| Formula | Theory | Remark | Result |
|---|---|---|---|
| amorphous Sb23Ge7S50Se20 | r2SCAN with HSE06's shift | a learned potential made the glass; this method failed a lab check: Tauc gap, between like materials | calculated band gap energy by the Tauc method 1.85 eV |
| glassy La$_2$O$_3$–TiO$_2$–ZrO$_2$ (33.3 mol% La$_2$O$_3$, 50.7 mol% TiO$_2$, 16 mol% ZrO$_2$) | r2SCAN with HSE06's shift | a learned potential made the glass | calculated band gap energy by the Tauc method 4.52 eV; index of refraction (n) for 633 nm light 2.149 |
| glassy Ta$_2$O$_5$–Bi$_2$O$_3$–ZnO–TiO$_2$ (49.6 mol% Ta$_2$O$_5$, 21.4 mol% Bi$_2$O$_3$, 15.4 mol% ZnO, 13.7 mol% TiO$_2$) | r2SCAN with HSE06's shift | a learned potential made the glass | calculated band gap energy by the Tauc method 4.20 eV; index of refraction (n) for 633 nm light 2.211 |
| glassy ZrO$_2$–Nb$_2$O$_5$–Bi$_2$O$_3$ (66.7 mol% ZrO$_2$, 19.3 mol% Nb$_2$O$_5$, 14 mol% Bi$_2$O$_3$) | r2SCAN with HSE06's shift | a learned potential made the glass | calculated band gap energy by the Tauc method 4.05 eV; index of refraction (n) for 633 nm light 2.291 |
| amorphous Ga35Si30W20Sn15 oxide | r2SCAN with HSE06's shift | a learned potential made the glass | calculated band gap energy by the Tauc method 4.25 eV; index of refraction (n) for 633 nm light 1.760 |
| amorphous Zn44Ge30W20In6 oxide | r2SCAN with HSE06's shift | a learned potential made the glass | calculated band gap energy by the Tauc method 4.12 eV; index of refraction (n) for 633 nm light 1.899 |
| amorphous Al50Si50 oxynitride with 34% N | r2SCAN with HSE06's shift | a learned potential made the glass | calculated band gap energy by the Tauc method 5.47 eV; index of refraction (n) for 633 nm light 1.753 |
| amorphous Si50Al24Y16Ca10 oxide | r2SCAN with HSE06's shift | a learned potential made the glass | calculated band gap energy by the Tauc method 6.50 eV; index of refraction (n) for 633 nm light 1.643 |
| amorphous Si oxynitride with 56% N | r2SCAN with HSE06's shift | a learned potential made the glass | calculated band gap energy by the Tauc method 4.83 eV; index of refraction (n) for 633 nm light 1.821 |
| glassy Al$_2$O$_3$–K$_2$O–B$_2$O$_3$–SiO$_2$ (64.8 mol% Al$_2$O$_3$, 13 mol% K$_2$O, 7.4 mol% B$_2$O$_3$, 14.8 mol% SiO$_2$) | r2SCAN with HSE06's shift | a learned potential made the glass | calculated band gap energy by the Tauc method 5.66 eV; index of refraction (n) for 633 nm light 1.585 |
| glassy SiO$_2$–MgO–Al$_2$O$_3$ (58.3 mol% SiO$_2$, 37.5 mol% MgO, 4.2 mol% Al$_2$O$_3$) | r2SCAN with HSE06's shift | a learned potential made the glass | calculated band gap energy by the Tauc method 6.13 eV; index of refraction (n) for 633 nm light 1.555 |
| amorphous Zn45Ge30W20In5 oxide | r2SCAN with HSE06's shift | a learned potential made the glass | calculated band gap energy by the Tauc method 4.09 eV; index of refraction (n) for 633 nm light 1.908 |